DFT results

With r2SCAN+rVV10, we obtain for RbBiSe2 (R-3m) a shortest Bi–Se bond length of 2.97 angstrom and a shortest Rb–Se bond length of 3.41 angstrom.